DFT results

Zr2Ru3Si (R-3m) by PBEsol+DMFT → long-time d-shell moment in the paramagnet (maximum over sites) 0.113 μ_B, largest unscreened (instantaneous) d-shell local moment 1.501 μ_B, quasiparticle mass enhancement 1.121